Computed values

crystal & case & method & remark & d$_{TS}$(H–Cl), reacting atoms [Å] & d$_{TS}$(Mo–O), reacting atoms [Å] & d$_{TS}$(O–H), reacting atoms [Å] & d$_{TS}$(Mo–Cl), reacting atoms [Å] \\
\hline
amorphous SiO2 with 4.1 OH per nm² & reaction O-H* + MoCl5 → O-MoCl4* + HCl at a full inhibitor layer of (dimethylamino)trimethylsilane (bound by SiMe3(NMe2) + H* → SiC3H9* + C2H7N; 2.8 per nm²), less one molecule per cell,, 1.45 nm² cell & r²SCAN+rVV10 & one patch of a glass that a learned potential made; the slab has a lower form & 1.47 & 1.99 & 1.31 & 2.63 \\